Computed values

Formula	Space group	System	Theory	Remark	Minimum W–Ge interatomic distance in charge state +3 [Å]	Minimum W–Se interatomic distance in charge state +2 [Å]	Minimum W–Ge interatomic distance in charge state +1 [Å]	Minimum W–Se interatomic distance in charge state -3 [Å]	Minimum W–Ge interatomic distance in charge state -4 [Å]
α-GeSe	Pnma	interstitial W	hybrid DFT (HSE06)	this charge state isn't settled	2.55	2.49	2.52	2.51	2.51